N vacancy with added O near the interface of SiO2 on Si3N4, 1.1 Å deep in a-SiO2, measured from interface 1 / TASK (remark: one site in one model; shallow levels aren't counted) / stable charge state at the VBM of amorphous Si3N4: 1 e / stable charge q with the Fermi energy at the amorphous Si3N4 conduction-band edge: -1 e